Ti4In2CO (space group P-3m1) | r²SCAN | shear modulus: 87 GPa | Young's modulus: 214 GPa
FeIr (space group Pm-3m) | r²SCAN | volume: 13.4 Å³ per atom
ilmenite-type ZnSnO₃ | HSE | lattice thermal conductivity in its best direction at 300 K by the Boltzmann equation in HSE06: 6.88 W/(m K)
Ga2 Se2 Te1 (space group No. 109) | AMSET without the carriers' screening of phonons (r2SCAN's bands fitted to HSE06's, with spin-orbit coupling) | mobility of holes at 900 K by AMSET: 4 cm²/(V s) | peak power factor with holes at 900 K by AMSET: 3.4 μW/(cm K²) | Seebeck coefficient with 10¹⁹ holes per cm³ at 900 K by AMSET: 436 μV/K | peak figure of merit with holes at 900 K for an assumed lattice: 0.27 | mobility of holes at 900 K by AMSET along the second-best axis: 4 cm²/(V s) | rate at which polar phonons scatter holes in the pure crystal at 900 K: 256.4 per ps
ordered Cd₀.₇₅Zn₀.₂₅Te (space group No. 121), temperature: 300 | Boltzmann equation in the hybrid HSE06 | mean lattice thermal conductivity at 300 K by the Boltzmann equation in HSE06: 5.27 W/(m K) | lattice thermal conductivity in its worst direction at 300 K by the Boltzmann equation in HSE06: 4.99 W/(m K) | ratio of the best direction's lattice thermal conductivity to the worst's at 300 K by the Boltzmann equation in HSE06: 1.08 | mean width of the phonons, as a share of their frequency, at 300 K by the Boltzmann equation in HSE06: 1.65 % | share of the lattice thermal conductivity that is tunnelling between modes at 300 K by the Boltzmann equation in HSE06: 1.93 %
wurtz-stannite Li₂CdGeS₄, temperature: 300, bands: hse06, carriers: holes, doping: 19 | strained cells' stresses (r2SCAN) | longitudinal modulus, as AMSET was given it: 66 GPa
Ti1 V3 (space group No. 129) | GGA-PBEsol | energy of formation: 0.04 eV per atom
CaGd2Te4 (space group C2/m) | r2SCAN+rVV10 | largest atomic moment: 7.03 μB | magnetisation: 0.00 T | lead of parallel spins over the best other order: -1 meV per magnetic atom
ordered CdTe₀.₂S₀.₈ (space group No. 119) | derived from AMSET without the carriers' screening of phonons (r2SCAN's bands fitted to HSE06's, with spin-orbit coupling), and from the phonons' Boltzmann equation (r2SCAN+rVV10) | peak figure of merit with electrons at 600 K for the lattice scaled from 300 K: 0.134
Ba2 Na3 Si2 (space group No. 12) | r²SCAN (remark: the magnetic order is undecided) | net moment: 0.04 μB per atom
Al1 F1 O1 (space group No. 62) | r2SCAN+rVV10 | volume: 10.0 Å³ per atom
SrTeO3 (space group P21/c) | HSE | lattice thermal conductivity along a at 300 K by the Boltzmann equation in HSE06: 1.25 W/(m K) | lattice thermal conductivity along b at 300 K by the Boltzmann equation in HSE06: 1.82 W/(m K) | lattice thermal conductivity along c at 300 K by the Boltzmann equation in HSE06: 1.64 W/(m K) | free path beyond which half of the heat is carried at 300 K by the Boltzmann equation in HSE06: 13.7 nm | mean lattice thermal conductivity with one isotope of each element at 300 K by the Boltzmann equation in HSE06: 1.58 W/(m K) | share of the heat-carrying phonons' scattering that is by four-phonon collisions at 300 K by the Boltzmann equation in HSE06: 12.6 %
As3 Ga3 Ti10 (space group No. 189) | r²SCAN | energy of formation: -0.76 eV per atom
CsErO2 (space group P63/mmc) | r2SCAN+rVV10 (remark: 4f moments left out) | net moment: 0.00 μB per atom
CaCu5-type YFe₅ (space group No. 191) | r2SCAN, for the best-conducting or the mean polarisation | energy of the lowest plasmon for the best-conducting or the mean polarisation: 8.54 eV
O8 Sn1 Zr3 (space group No. 3) | GGA-PBEsol | energy of formation: -3.02 eV per atom
TiSn3O8 (space group Immm) | r2SCAN+rVV10 | density: 6.35 g/cm³ | energy above competing phases: 26 meV/atom | cohesive energy: 5.46 eV/atom
InGaSeS2 (space group Cmc21) | DD-r2SCANH with spin-orbit coupling | excess of the least direct gap over the band gap by DD-r2SCANH: 0.10 eV
Re1 Te2 (space group No. 2) | AMSET without the carriers' screening of phonons (r2SCAN's bands fitted to HSE06's, with spin-orbit coupling) | share of polar phonons in the pure crystal's scattering of electrons at 600 K: 85 % | ratio of the best axis's peak power factor with electrons at 600 K by AMSET to the worst axis's at that doping: 3.7 | peak power factor with electrons at 600 K by AMSET along the best axis: 32.9 μW/(cm K²) | conductivity with 10¹⁹ electrons per cm³ at 600 K by AMSET: 26 S/cm | mobility with 10¹⁹ electrons per cm³ at 600 K by AMSET: 16 cm²/(V s)
ordered Mg₀.₅Cd₀.₅Se (space group No. 33), temperature: 300 | Boltzmann equation in r2SCAN+rVV10 | mean lattice thermal conductivity in r2SCAN with dispersion forces at 300 K: 4.19 W/(m K) | lattice thermal conductivity in its worst direction at 300 K by the Boltzmann equation in r2SCAN: 3.87 W/(m K) | ratio of the best direction's lattice thermal conductivity to the worst's at 300 K by the Boltzmann equation in r2SCAN: 1.20 | mean width of the phonons, as a share of their frequency, at 300 K by the Boltzmann equation in r2SCAN: 1.21 % | share of the lattice thermal conductivity that is tunnelling between modes at 300 K by the Boltzmann equation in r2SCAN: 2.35 %
B2 C1 La1 Pt2 (space group No. 139) | the Boltzmann equation for a metal (r2SCAN, scaled by Ziman's formula, with PBEsol's spin-orbit correction) | phonon-limited resistivity at 77 K by Ziman's formula in r2SCAN, with any correction for spin-orbit coupling: 4.70 μΩ cm
N8 Si5 Sr2(001) surface (space group No. 31) | r2SCAN+rVV10 (remark: may be polar) | surface energy: 2.52 J/m²
Ga1 Ge2 Ru3 (space group No. 164) | r²SCAN | resistivity at 300 K: 8.9 μΩ cm
Al1 Cu1 Mg2 Se4 (space group No. 82), carriers: holes | a model fitted to full electron-phonon transport (PBEsol, on bands fitted to HSE06's, with spin-orbit coupling) | best power factor with holes, as a mean over directions, by a model fitted to full matrix elements: 10 μW/(cm K²)